DFT results

- ε-elemental iron, +3% strain along the [1-100] axis, no transverse cell relaxation: DFT-r2SCAN electronic DOS in a window of about ±0.2 eV centered on the Fermi energy 1.187 states/eV per atom, average Fermi velocity 3.611 10⁵ m/s, elastic strain energy 15.77 meV per atom, uniaxial normal stress (compression negative) 16.09 GPa
- Y2ZnSi (space group P4/mmm): DFT-PBEsol (remark: doubtful) electronic DOS in a window of about ±0.2 eV centered on the Fermi energy 0.468 states/eV per atom
- Ag2MoNi4Ti (space group P-4m2): r²SCAN+rVV10 electronic DOS in a window of about ±0.2 eV centered on the Fermi energy 0.697 states/eV per atom, degree of spin polarisation around E_F 78.89 %, max. atomic spin moment m_s 1.988 μB
- BaO6Ti2Zr (space group P4/mmm): DFT (LDA) electronic DOS in a window of about ±0.2 eV centered on the Fermi energy 0.482 states/eV per atom
- Mn3FeV2Al2 (space group Fmmm): PBEsol+SOC (remark: doubtful) electronic DOS in a window of about ±0.2 eV centered on the Fermi energy 0.725 states/eV per atom, max. atomic spin moment m_s 1.281 μB, highest atom-resolved orbital moment m_L in absolute value 0.027 μB
- AgCo4Ni3 (space group P3m1), biaxial ε_∥ = -1.5%, (0001) plane: DFT-r2SCAN electronic DOS in a window of about ±0.2 eV centered on the Fermi energy 0.913 states/eV per atom, degree of spin polarisation around E_F -69.39 %, max. atomic spin moment m_s 1.877 μB, elastic strain energy 7.207 meV per atom, half-trace of the in-plane stress tensor (compression negative) -6.816 GPa
- CrMn2Co (space group Fm-3m): DFT-PBEsol (remark: doubtful) electronic DOS in a window of about ±0.2 eV centered on the Fermi energy 0.388 states/eV per atom, average Fermi velocity 3.208 10⁵ m/s, degree of spin polarisation around E_F 30.53 %, VRH shear modulus G 114.7 GPa, aggregate Young's modulus Y (VRH) 288.1 GPa, C11 321.9 GPa
- CaGe2Mg2 (space group I4/mmm), in the BaMg2Ge2 lattice: DFT-PBEsol electronic DOS in a window of about ±0.2 eV centered on the Fermi energy 0.330 states/eV per atom
- AuPb (space group P21/m): rMS-RPBEl electronic DOS in a window of about ±0.2 eV centered on the Fermi energy 0.412 states/eV per atom, average Fermi velocity 9.703 10⁵ m/s
- Fe2Ni (space group Immm), biaxial ε_∥ = +1%, (010) plane: DFT-r2SCAN (remark: doubtful: it relaxed to a cell whose proportions differ from the given one's by over 8%) electronic DOS in a window of about ±0.2 eV centered on the Fermi energy 0.588 states/eV per atom, average Fermi velocity 4.257 10⁵ m/s, degree of spin polarisation around E_F -57.14 %, max. atomic spin moment m_s 2.916 μB, elastic strain energy 0.988 meV per atom, half-trace of the in-plane stress tensor (compression negative) 1.366 GPa
- CdN2W (space group P6_3/mmc): r²SCAN+SOC electronic DOS in a window of about ±0.2 eV centered on the Fermi energy 0.096 states/eV per atom
- CoCu3Sn4 (space group P4/mmm): DFT-PBEsol electronic DOS in a window of about ±0.2 eV centered on the Fermi energy 0.600 states/eV per atom
- Ag5Cu3 (space group I4mm), -3% strain along the [100] axis, no transverse cell relaxation: r²SCAN+SOC electronic DOS in a window of about ±0.2 eV centered on the Fermi energy 0.244 states/eV per atom
- AgAlCu3Ni3 (space group R3m): DFT-HSE06 electronic DOS in a window of about ±0.2 eV centered on the Fermi energy 0.341 states/eV per atom
- TiSi (space group P213), on the lattice of MnSi: DFT (LDA) electronic DOS in a window of about ±0.2 eV centered on the Fermi energy 0.672 states/eV per atom
- N4Zr5 (space group R-3m), P = 10 GPa: HLE17 electronic DOS in a window of about ±0.2 eV centered on the Fermi energy 0.477 states/eV per atom